ordered La4AlSbSe1.5S0.5 (C2/m) was studied in r2SCAN, where its mean distance from Se to its 6 nearest neighbours equals 3.122 Å and its mean distance from S to its 6 nearest neighbours equals 3.071 Å.
Within r2SCAN, ordered HfTe0.75Se0.25 (C2) is found to have a mean distance from Se to its 6 nearest neighbours of 2.804 Å and a mean distance from Te to its 6 nearest neighbours of 2.862 Å.
Cs4TeSeO8 (Cmmm) was studied in r2SCAN, where its mean distance from Se to its 6 nearest neighbours equals 1.884 Å.
Within PBEsol, ScNa2SbSe2S2 (P2/m) is found to have a mean distance from Se to its 6 nearest neighbours of 2.829 Å and a mean distance from S to its 6 nearest neighbours of 2.835 Å.
Within HSE06, SnMg3STeSe2 (Cm) is found to have a mean distance from Se to its 6 nearest neighbours of 2.853 Å and a mean distance from Te to its 6 nearest neighbours of 2.979 Å.